Q: What does r2SCAN with semicore states give for a Ga atom (bonded to 4 O at 1.81 to 1.89 Å) (the higher in coupling of 2 such) in amorphous oxide with a metal composition of In:Ga:Zn = 1:1:2 (defect-free, quenched sample 2) (remark: such values missed their lab check; a learned potential made the glass)?
A: The ⁷¹Ga quadrupole coupling constant (C_Q) is -12.2 MHz.

Q: What does r2SCAN-D4/SMD//B3LYP-D4 give for the NH3-assisted Si(OH)3-NH2 + H2O reaction (aqueous Si–N cleavage, silicon nitride cluster model) (3 further explicit waters, etchant at 1 mol/L, associative path) (remark: this method missed its lab check)?
A: The relative Gibbs energy of the pre-reactive complex (25 °C, separated reactants as zero) is 13.1 kJ/mol, the activation free energy ΔG‡ from the isolated reactants to TS1 at 25 °C (H transfer with formation of the Si-O bond) is 34.6 kJ/mol, the relative Gibbs energy of intermediate 1 (adduct, 25 °C, separated reactants = 0) is 2.8 kJ/mol, the Gibbs free energy of the second intermediate (adduct) relative to the separated reactants at 25 °C is -11.2 kJ/mol, the G(TS3, Si-N breaking) − ΣG(isolated reactants) at 25 °C is 1.4 kJ/mol and the Gibbs free energy change from the separated reactants to the product complex at 25 °C is -49.2 kJ/mol.

Task: estimate the one-shot HSE06 on r2SCAN+rVV10 orbitals and geometries result for an unsupported 8-cation-layer ZrO2 (100) slab cleaved from the tetragonal P42/nmc phase (indexed on a 3.6 × 3.6 × 5.2 Å cell, 1×2 cell, bare) (remark: not checked against measurements).
Answer: relative energy of the parent bulk polymorph, referenced to bulk monoclinic P21/c 96.6 meV per cation

Task: estimate the ωB97X-D3(BJ) result for the gas-phase reaction SiCl3(CH2CH2CH3) + Si(NH2)(OSiH3)3 → SiCl2(NH2)(CH2CH2CH3) + SiCl(OSiH3)3 (second reactant: a molecular model of an amino group on oxide; surface modeled: silicon oxynitride).
Answer: reaction entropy change ΔS at 298 K and a pressure of 1 bar 15.4 J/(mol K) and reaction zero-point energy change ΔE_ZPE -0.7 kJ/mol

Q: What does r2SCAN molecular dynamics give for one impact of a neutral 15 eV Ar atom on bare Ru(0001) (incident along the normal, aimed at a point 0.1 Å from the highest Ru atom, on a line that passes 0.10 Å from Ru at the top and 1.48 Å from Ru 2.0 Å below the top, slab at 0 K, depths below the host's highest atom, negative above it) (remark: one trajectory, not a mean)?
A: The slab kinetic energy at 68.9 fs is 4.91 eV, the slab kinetic energy at 82.5 fs is 4.52 eV and the slab kinetic energy at 125.5 fs is 3.37 eV.

Q: What does r2SCAN on HSE06 geometries give for interstitial Si in diamond cubic Si [Fd-3m] (charge -1, spin 1/2, about C2v symmetry, nucleus: Si with 4 Si at 2.35 to 2.36 Å, 6.72 Å from the atom with the most spin, mean of 4 alike) (remark: probably depends on the cell's size; sensitive to the k-mesh; rough, as it's sensitive to the k-mesh; the isotropic part lacks core polarization)?
A: The A_iso(²⁹Si) is -6.17 MHz and the axial spin-dipolar term b of the ²⁹Si A-tensor (A∥ = a_iso + 2b) is -0.29 MHz.

Q: What does harmonic transition-state theory on rev-vdW-DF2 give for the H-transfer step from adsorbed MoO(OH)F2 to the Mo(110) surface, MoO(OH)F2* → MoO2F2* + H* (remark: this method missed its lab check on barriers)?
A: The log10 of the forward rate coefficient in s⁻¹ at 200 °C is 7.0, the log10 of the forward rate coefficient in s⁻¹ at 300 °C is 8.1, the log10 of the forward rate coefficient in s⁻¹ at 400 °C is 8.9 and the log₁₀(k_−1/s⁻¹), reverse step, per site with θ = 1 for each reacting adsorbate, T = 300 °C is -1.9.

Task: estimate the ωB97M-V//PBE0-D3(BJ) result for the gas-phase reaction LaEt3 + NH3 → LaEt2(NH2) + C2H6 (remark: not checked against measurements).
Answer: ΔH_rxn at 298 K -111.8 kJ/mol, Gibbs energy change on reaction at 298 K and 1 bar -117 kJ/mol, Gibbs energy change on reaction at 500 K and 1 bar -121 kJ/mol and Gibbs energy change on reaction at 700 K and 1 bar -125 kJ/mol

Q: What does rev-vdW-DF2 give for an adsorbed layer of bromine atoms on the Si termination of C49-TiSi2(021) (lattice constants a < c < b) (1.36 nm² cell) (remark: the surface itself rearranges; may be far too high, as forms that rebuild the surface were set aside)?
A: The φ (coverage 10.3 nm⁻²) is 5.13 eV and the average net Bader charge on each adsorbate at 10.3 nm^-2 is -0.57 e.

Q: What does scalar-relativistic PBE0 give for the Li + Nb system (two neutral atoms in free space) (lowest electronic state found, relative to the separate atoms) (remark: not checked against measurements)?
A: The two-body interaction energy at 0.35 Å separation is 780.3 eV, the two-body interaction energy at 0.4 Å separation is 559.4 eV, the two-body interaction energy at 0.45 Å separation is 406.9 eV, the two-body interaction energy at 0.5 Å separation is 301.0 eV, the two-body interaction energy at 0.6 Å separation is 173.5 eV and the two-body interaction energy at 0.7 Å separation is 106.3 eV.

Task: estimate the HSE06 on r2SCAN+rVV10 geometries result for a 4-layer-thick WS2 sheet with an AbA-BcB-CaC-AbA stacking arrangement (sites lettered from the bottom, anions in capitals) (remark: not checked against measurements).
Answer: VB edge position at Γ relative to E_vac on the upper side -5.618 eV, contribution of layer 1 from the bottom to the valence band maximum 6 %, contribution of layer 2 from the bottom to the valence band maximum 31 %, contribution of layer 3 from the bottom to the valence band maximum 47 %, contribution of layer 4 from the bottom to the valence band maximum 17 % and EC(K) − E_vac,top -3.947 eV

Q: What does transition-state theory on HSE06-D3(BJ)//r2SCAN+rVV10 give for the reaction RuO4 → RuO4* (with its Ru=O added across a bond of the surface's Si, which opens) on amorphous SiO2 slab terminated by 4.1 F per nm² (1.45 nm² cell, gas at 10 Pa) (remark: r2SCAN+rVV10 missed its lab check on sticking probabilities; a higher saddle may lie on the way; an unconfirmed saddle; one patch of a glass that a learned potential made; the product is barely a minimum; the slab has a lower form; with estimated vibrations)?
A: The log10 of the rate constant of the reverse reaction in s⁻¹ at 250 °C is 12.7.

Task: estimate the rev-vdW-DF2 result for the reaction TiCp2* + H* → Ti(Cp)* + CpH* on N/Ti-terminated TiN(100) (remark: this method missed its lab check; the saddle is only one stage's, and another may be higher; DFT didn't follow the whole path).
Answer: activation energy relative to the separately adsorbed reactants 0.97 eV

Task: estimate the ωB97X-D3(BJ) result for the product complex of the gas-phase oxygen transfer RhCl(PF3) + N2O → RhOCl(PF3) + N2 (triplet).
Answer: length of the N–O bond that is cleaved in the reaction 2.83 Å, N-O Mayer bond order (bond broken by the reaction) 0.00, r(Rh–O) for the bond made in the reaction 1.76 Å and rhodium-oxygen bond order from Mayer analysis for the bond that the reaction forms 1.48

Q: What does RPBE give for regular network Al-O bond near the interface of a-InGaZnO4 with an a-Al2O3 overlayer (0.3 Å into the amorphous InGaZnO4 from interface 1, total charge 0, reaction: among the atoms of Al-O + H2, a step that breaks In-O, Zn-O, Zn-O and H-H and forms Zn-O, Zn-H, Zn-O and O-H) (remark: one path at one site in one model; a more direct path may be much lower; not checked against measurements)?
A: The ETS − E(site⁰) − E(H2, gas) is 2.51 eV.

Task: estimate the harmonic transition-state theory on rev-vdW-DF2 result for the reaction SiI* → I* + Si* on Si-terminated IrSi(011) (axes b < a < c) (remark: this method missed its lab check on barriers; an adsorbate has partly split).
Answer: log10 of the forward rate coefficient in s⁻¹ at 200 °C 12.0, log10 of the forward rate coefficient in s⁻¹ at 300 °C 12.1 and log10 of the forward rate coefficient in s⁻¹ at 400 °C 12.2

Task: estimate the hybrid DFT (HSE06) result for P on Si's site next to a vacancy of N in β-Si3N4 [P63/m] (charge +1, spin 1/2, on the N site with 3 Si at a mean 1.74 Å, about C1 symmetry, nucleus: Si with 3 N at 1.72 to 1.75 Å, 3.1 Å from the atom with the most spin) (remark: this charge is never the stable one; the isotropic part lacks core polarization).
Answer: A_iso(²⁹Si) -130 MHz and axial spin-dipolar term b of the ²⁹Si A-tensor (A∥ = a_iso + 2b) -13.8 MHz

Q: What does scalar-relativistic LDA give for the Tc + Hg system (two neutral atoms in free space) (lowest electronic state found, relative to the separate atoms) (remark: not checked against measurements)?
A: The two-body interaction energy at 0.4 Å separation is 7797.4 eV, the two-body interaction energy at 0.45 Å separation is 5429.5 eV, the two-body interaction energy at 0.5 Å separation is 3874.2 eV, the two-body interaction energy at 0.6 Å separation is 2125.6 eV, the two-body interaction energy at 0.7 Å separation is 1232.5 eV and the two-body interaction energy at 0.8 Å separation is 726.2 eV.

Q: What does LDA on r2SCAN+rVV10 geometries give for a free-standing (101) film of 6 cation layers cut from polar orthorhombic (Pca21) HfO2 (polar axis c, with 1 × (OH⁻ added on the positive face and H⁺ added on the negative face) per 36 Å² cell) (remark: not checked against measurements; sensitive to the arrangement of H)?
A: The vacuum-level shift on going from the negatively to the positively polarised face is 0.07 eV.

Q: What does rev-vdW-DF2//r2SCAN+rVV10 give for the reaction Al* + F* + HCOOH(g) → Al(HCOO)* + HF(g) at a top Al atom (originally bonded to 5 F) on amorphous-state AlF3 (1.39 nm² cell) (remark: not checked against measurements; one site of one small amorphous model)?
A: The energy of reaction for ligand uptake is -0.37 eV.

Task: estimate the PBEsol on HSE06 geometries result for a defect pair of a chlorine dopant on a carbon site and a silicon vacancy in 4H-SiC [No. 186] (4H polytype, charge +2, spin 3/2, on the hexagonal site of Si and the quasi-cubic site of C, about Cs symmetry, nucleus: C with 3 Si at 1.84 to 1.85 Å, with the most spin, mean of 3 alike) (remark: a state with opposed spins is lower; the ground state is unsure).
Answer: carbon-13 contact hyperfine coupling 25.6 MHz, b(¹³C) (where A∥ = a + 2b) 18.9 MHz and local spin population from Voronoi analysis 0.673 electrons

Q: What does r2SCAN-D4/SMD//B3LYP-D4 give for the conversion of SiF(OSiH3)3 and H2O to HF and Si(OH)(OSiH3)3 in an aqueous medium (undissociated molecules at 1 mol/L in pure water, no explicit solvent) (remark: checked against only a few measurements; the continuum hydrates HF too weakly)?
A: The Gibbs free energy of reaction at 25 °C is 34.5 kJ/mol.

Task: estimate the PBE0-D3(BJ)//ωB97X-D3(BJ) result for the gas-phase dissociative electron attachment e⁻ + RuCpH(CO) → RuCpH⁻ + CO (remark: not checked against measurements; a ground state's spin is unsure).
Answer: thermochemical onset at 0 K 1.76 eV

Task: estimate the hybrid DFT (HSE06) result for a germanium dopant on a hafnium site in hafnium zirconium oxide (HfZrO4) [No. 7] (an ordered alloy, in its lowest form at each charge) (remark: not checked against measurements).
Answer: algebraically smallest eigenvalue of Pij, the elastic dipole tensor, in the 0 charge state (positive if the crystal expands) -8.0 eV, middle principal value of the elastic dipole tensor Pij at q = 0 (positive = expands the crystal) -3.6 eV and largest eigenvalue of the defect force-dipole tensor at charge 0 (positive when the defect expands the lattice) 6.8 eV

Task: estimate the r2SCAN ΔSCF result for an O atom (of a hydroxyl; neighbours Ga at 1.87 Å (which has 4 O), Zn at 2.09 Å (5 O), Ga at 2.29 Å (5 O); H at 0.980 Å; 0.98 Å from the defect) at interstitial H (charge -1; as a hydroxyl; nearest metals Ga at 2.3 Å, Ga at 2.3 Å, Zn at 2.4 Å, Zn at 2.5 Å and In at 3.2 Å) in amorphous InGaZnO4 (cooled at 270 K/ps) (remark: a learned potential made the glass; metals trap two of the electrons, and in HSE06 such forms are almost never as stable as charge +1; includes a lasting rearrangement of the glass; without the cell's charged background, about 0.2 eV higher per unit of positive charge).
Answer: O 1s core-level binding energy shift relative to the O average in the defect-free film 1.67 eV

Task: estimate the r2SCAN-D4//ωB97X-D3(BJ) result for the gas-phase ion-pair formation e⁻ + NMe2Pr → CH3NCH2CH2CH3⁺ (rearranged) + CH3⁻ + e⁻ (parent molecule: N,N-dimethylpropylamine) (remark: not checked against measurements).
Answer: thermochemical onset at 0 K 8.23 eV

Q: What does scalar-relativistic MP2 give for the Cd + Re system (two neutral atoms in free space) (lowest electronic state found, spin-unrestricted) (remark: unlike r2SCAN's)?
A: The difference between the numbers of majority- and minority-spin electrons at 1.8 Å is 5.

Task: estimate the transition-state theory on optB88-vdW//r2SCAN+rVV10 (no better than guessing on published processes) result for the initial uptake of tetrakis(dimethylamido)hafnium after the inhibitor butylphosphonic acid (100 Pa; a full layer wherever it stays) on clean Mo(110) surface versus an a-HfO2 surface with 6.7 OH groups per nm² (precursor at 10 Pa) (remark: r2SCAN+rVV10 missed its lab check on sticking probabilities; first steps on ideal surfaces, not a film's selectivity; one patch of a glass that a learned potential made; this approach missed its lab check on selectivity; uptake on HfO2 is rough; uptake on Mo(110) may be too low).
Answer: log10 of the uptake rate ratio of Mo(110) to HfO2 at 150 °C -61.5 and log10 of the uptake rate ratio of Mo(110) to HfO2 at 250 °C -49.4

Task: estimate the DLPNO-CCSD(T)/CBS//B3LYP-D4 plus ωB97M-V/SMD solvation result for the wet-etch reaction in which aqueous H2F3⁻ breaks the Si-Si bond of silicon modeled as a Si(OH)3-SiH3 cluster (3 further explicit waters, etchant at 1 mol/L, associative path) (remark: this method missed its lab check).
Answer: relative Gibbs energy of the pre-reactive complex (25 °C, separated reactants as zero) 14.3 kJ/mol, activation free energy from the separated reactants to the first transition state (Si–F bond formation) at 25 °C 57.5 kJ/mol, Gibbs free energy of the intermediate (adduct) relative to the separated reactants at 25 °C 36.0 kJ/mol, second transition-state free energy at 25 °C for silicon–silicon bond cleavage with 4 hydrogen transfers, referenced to infinitely separated reactants 57.5 kJ/mol and Gibbs free energy change from the separated reactants to the product complex at 25 °C -126.6 kJ/mol

Task: estimate the a collision-limit estimate on PBE0-D3(BJ) result for the gas-phase reaction ZrPh(NMe2)3 → Zr(NMe2)3 + Ph (remark: not checked against measurements).
Answer: log10 of an upper bound on the high-pressure rate constant in s⁻¹ at 200 °C -18.9, log10 of an upper bound on the high-pressure rate constant in s⁻¹ at 300 °C -12.3 and log10 of an upper bound on the high-pressure rate constant in s⁻¹ at 400 °C -7.6

Task: estimate the rev-vdW-DF2 result for cyclic CH2CH2CH2CH2CH2 adsorbed on the Ir(111) surface (remark: this method missed its lab check on binding energies).
Answer: harmonic free energy of adsorption at 10 Pa and 200 °C 0.51 eV, harmonic free energy of adsorption at 10 Pa and 300 °C 0.76 eV and harmonic free energy of adsorption at 10 Pa and 400 °C 1.00 eV

Task: estimate the optB88-vdW//r2SCAN+rVV10 result for MoOCl4 adsorbed on a full inhibitor layer of trimethoxy(propyl)silane (bound by Si(nPr)(OMe)3 → SiC5H13O2* + CH2O* + ½ H2; 2.0 per nm²) on bare W(110) slab (1.48 nm² cell) (remark: not checked against measurements; the adsorbed precursor is ionized, so this holds only at about one per cell).
Answer: molecular adsorption energy (negative if bound) -2.80 eV